Simulation summary

the RPA on two polymorphs run on MgTe (space group F-43m) finished: random phase approximation correction to the energy above the starting structure = 0.0 meV/atom, ΔE_RPA relative to the initial structure = 0.0 meV/atom, additional stabilization from the RPA relative to the starting structure = 0.0 meV/atom